Computed values

| Crystal | Method | Remark | Sheet density [10¹²/cm²] | Least buckling of a nitride plane [Å] | Depth of the electron gas [Å] | Subband splitting [eV] |
|---|---|---|---|---|---|---|
| NbN on nitride planes Al·Al·Al·Al·Al·Al·Al·In·Al·Al·Al·Al on GaN at +0% strain | PBE | planes in order from the GaN | 11.5 | 0.58 | 13.7 | 0.329 |